{"formula": "(110) K₃NbO₂S₂ surface", "sg": "Fmm2", "case": "film 10.3 angstroms in thickness", "xc": "DFT-HSE06", "theoretical smallest direct gap [eV]": 3.679}
{"formula": "Mg₂Sc₂Ir₄B", "sg": "I4/mmm", "case": "C replacing B, substituted fraction x = 1/4", "xc": "r2SCAN+SOC", "density of states within about 0.4 eV of the Fermi level [states/eV per atom]": 0.276}